Simulation summary

Q: What does DFT (r2SCAN) give for yttrium scandium nitride (Y<sub>3</sub>Sc<sub>4</sub>N<sub>7</sub>) (No. 12) (C2/m-type order, 43% pairs of dissimilar atoms)?
A: The energy relative to the C2/m order with 48% unlike pairs is -0.921 meV/atom.